DFT results

## gas-phase dissociation InH2(NEtMe)⁺ → InH(NEtMe)⁺ + H
ωB97M-V//ωB97X-D3(BJ) results
remark: not checked against measurements
dissociation energy at 0 K: 2.00 eV

## a 4-layer stack of WSe2 in AbA BcB AbA BcB stacking, sites lettered from the bottom, anions in capitals
HSE06 on r2SCAN+rVV10 geometries results
remark: not checked against measurements
mean electrostatic potential at layer 2's atoms minus layer 1's (from the bottom): -35.6 mV
mean electrostatic potential at layer 3's atoms minus layer 2's (from the bottom): 43.3 mV
mean electrostatic potential at layer 4's atoms minus layer 3's (from the bottom): -50.8 mV

## pristine Cu(100), Cl atom (bonded to 4 Cu of the surface) of reacted MoO2Cl2 (split into ClMoO2 (on Cu) and Cl (on Cu)), coverage 0.99 × 10¹⁴ cm⁻²
RPBE ΔSCF on r2SCAN+rVV10 geometries results
remark: its lab check passed, but had no case like this; other products may be lower
core-level Cl 2p3/2 binding energy (from the Fermi level, calibrated to one measured line): 198.76 eV

## amorphous Al₂O₃ with 7.2×10¹⁴ OH/cm², reaction C4H4N* + H* → pyrrole at a full inhibitor layer of pyrrole (bound by pyrrole + OH* → C4H4N* + H2O; 2.7 per nm²), surface cell area 1.11 nm²
transition-state theory on r2SCAN+rVV10 results
remark: this method missed its lab check on layers' densities and losses; one patch of a glass that a learned potential made; the slab has a lower form
Arrhenius activation energy of the forward reaction (250 °C): 0.51 eV
log10 of the prefactor of the forward reaction in s⁻¹ (250 °C): 13.1
log10 of the rate constant of the forward reaction in s⁻¹ (250 °C): 8.2
log10 of the reverse rate constant in s⁻¹ (250 °C): 6.3
Arrhenius activation energy of desorption of the gaseous product (250 °C): 0.51 eV
log10 of the prefactor of desorption of the gaseous product in s⁻¹ (250 °C): 15.8

## monoclinic zirconia (P2₁/c), S substituting for O, at the O site with 3 Zr neighbors (average distance 2.09 Å), spin moment 1 μB in the +5 charge state and 0 μB in the +4 charge state, with the +4 charge state in a metastable structure
DD-r2SCAN + one-dimensional multiphonon theory with HSE06 coupling results
remark: it has rearranged away from the named sites; one charge is never the lowest (negative U); an unsure charge correction; the host also self-traps holes; the repulsion is overstated; such values missed their lab check badly, and real capture can be far faster
direct multiphonon capture cross-section at 300 K (hole capture at charge +4): 1e-24 cm²

## SiH₃Cl* -> SiH₂Cl* + H* on RhSi(011) with the MnP structure, Si-terminated, in the b < a < c setting
harmonic transition-state theory on r2SCAN+rVV10//rev-vdW-DF2 results
remark: the same calculation in rev-vdW-DF2 missed its lab check on barriers
log10 of the forward rate constant in s⁻¹ (200 °C): 10.5
log10 of the forward rate constant in s⁻¹ (300 °C): 10.9
log10 of the forward rate constant in s⁻¹ (400 °C): 11.1
log10 of the backward rate constant in s⁻¹ (300 °C, per site at unit coverages): 1.2
log10 of the reaction probability per collision from the gas (300 °C): -0.1

## Al replacing Ti in the TiN(001)/m-ZrO₂(010)/TiN(001) MIM stack, in the interfacial atomic layer of the electrode at interface 1, 5 N and 1 O nearest neighbours, areal density 9.2×10¹³ cm⁻²
DFT-PBEsol results
remark: one site in one model
Bader charge of the Al atom: 2.48 e

## gas-phase bond fission of Si(O)HBr yielding Si(O)H + Br
PBE0-D3(BJ)//ωB97X-D3(BJ) results
remark: not checked against measurements
bond dissociation energy at 0 K: 3.72 eV

## reaction Ru(Me-amd)2(CO)2* + H* → Ru(Me-amd)(CO)2* + HMe-amd* on Al-terminated RuAl(100), HMe-amd: N,N'-dimethylacetamidine, Me-amd: N,N'-dimethylacetamidinate
r2SCAN+rVV10//rev-vdW-DF2 results
remark: this method puts whole depositions too far uphill
reaction energy (each species adsorbed separately): -3.16 eV

## amorphous In-Ga-Zn oxide (In:Ga:Zn = 1:3:2), O atom (bonded to 1 In, 1 Ga and 2 Zn; 2.96 Å from the defect) at an O vacancy holding one H (charge +1; as H on metal; the missing O was bonded to 1 Ga and 3 Zn; nearest metals Ga at 1.7 Å, Zn at 2.1 Å, Zn at 2.1 Å, Zn at 2.3 Å and Ga at 3.0 Å)
DFT-r2SCAN results
remark: such values missed their lab check; a learned potential made the glass
quadrupole coupling C_Q of ¹⁷O: -3.02 MHz
field-gradient asymmetry η: 0.14

## WO₂Cl₂ on Si-terminated tetragonal WSi₂(112)
rev-vdW-DF2 results
remark: this method missed its lab check
adsorption energy (negative if bound): -2.94 eV
formation energy (against W(s), HCl(g), H2O(g) and H2(g)): -3.72 eV

## gaseous SnMe2(NMe2), name: (dimethylamido)dimethyltin
ωB97M-V//ωB97X-D3(BJ) results
remark: not checked against measurements
vertical ionization energy: 6.84 eV
adiabatic ionization energy: 6.01 eV
vertical electron affinity: 1.07 eV
adiabatic electron affinity: 1.71 eV
anion vertical detachment energy: 2.35 eV

## bare W(110) surface, reaction Mo(CO)6 → Mo(CO)6* (between the inhibitors) at a full inhibitor layer of butyl(dimethylamino)dimethylsilane (bound by SiMe2(nBu)(NMe2) → SiC8H20N* + ½ H2; 2.0 per nm²), surface cell area 1.48 nm²
r2SCAN+rVV10 results
remark: not checked against measurements; the inhibitors move aside, over an unknown barrier
reaction energy (from the separated reactants to the adsorbed products): -3.63 eV

## amorphous 2:1:2 indium-gallium-zinc oxide, O atom (bonded to 3 In at 2.07 to 2.16 Å), defect-free, melt-quenched sample 2
r2SCAN with semicore states results
remark: such values missed their lab check; a learned potential made the glass
quadrupole coupling C_Q of ¹⁷O: 4.91 MHz

## the gas-phase silylation Rh(EtCp)(chd) + SiH4 → Rh(SiH3)(chd) + EtCpH, EtCpH: 1-ethylcyclopentadiene, chd: 1,3-cyclohexadiene
ωB97X-D3(BJ) results
Rh-Si distance (new bond in the first product): 2.30 Å
Rh-Si Mayer bond order (new bond in the first product): 0.99
Hirshfeld charge on the Rh in the first product: 0.22 e
H-C distance (new bond in the second product): 1.11 Å
H-C Mayer bond order (new bond in the second product): 0.92

## gaseous InMe(NH2)2, name: diamido(methyl)indium
B2GP-PLYP-D3(BJ)//ωB97X-D3(BJ) results
remark: not checked against measurements
vertical ionization energy: 8.63 eV
adiabatic electron affinity: 0.26 eV
anion vertical detachment energy: 1.01 eV